Nb2TaLiNa2O6 in R3m, #160 by DFT-HSE06 -> calculated Eg^dir 0.21 eV
Be2Si2AsP3 in C2 by DFT-HSE06 -> calculated Eg^dir 1.76 eV, density 2.94 g cm⁻³, decomposition energy ΔEd (compound minus competing phases) 5 meV per atom
AlGa2SrLiN4 in P4_2/m, #84 by DFT-HSE06 -> calculated Eg^dir 3.66 eV, calculated Eg (with SOC) 3.65 eV
TcLaO5 in Cc, #9 by DFT-HSE06 -> calculated Eg^dir 2.51 eV, calculated Eg (with SOC) 2.50 eV